DFT results

DD-PBE0 on HSE06 geometries predicts that Zr on Al's site next to a vacancy of N in wurtzite AlN in P63mc (charge 0, spin 1, about Cs symmetry, nucleus: Al with 3 N at 1.89 to 1.92 Å, 2.84 Å from the atom with the most spin) (remark: the isotropic part lacks core polarization) has an isotropic ²⁷Al hyperfine coupling a of 64.4 MHz and an axial ²⁷Al hyperfine coupling b (A∥ = a + 2b) of 7.05 MHz.

r2SCAN on HSE06 geometries gives Re_Al in α-aluminium oxide in R-3c, No. 167 (charge +2, spin 1, about C1 symmetry, nucleus: Al with 6 O at 1.84 to 1.96 Å, 3.33 Å from the atom with the most spin, the lower in axial coupling's size of 2 such) (remark: the isotropic part lacks core polarization) an isotropic ²⁷Al hyperfine coupling a of 7.62 MHz and an axial ²⁷Al hyperfine coupling b (A∥ = a + 2b) of 1.02 MHz.